Computed values

## Hf2Ta2C3 (space group R-3m), (0001)-oriented surface, slab: large
DFT-r2SCAN results
adsorption energy E_ads of H at the r2SCAN level: -1.264 eV